First-principles data

cubic dicalcium germanide, Ga_Ge; r2SCAN with HSE06 band edges; (+1/0) charge transition level above the VBM: 0.53 eV; (+1/0) charge transition level below the CBM: 0.50 eV; (0/-1) charge transition level above the VBM: 0.93 eV; (0/-1) charge transition level below the CBM: 0.10 eV
Sr3In2P4 (Pnnm), Mg on In's site, in the growth that favours it most; r2SCAN+rVV10 with HSE06 band edges (remark: further charges may be stable); defect formation energy E^f for a mid-gap Fermi level: 0.45 eV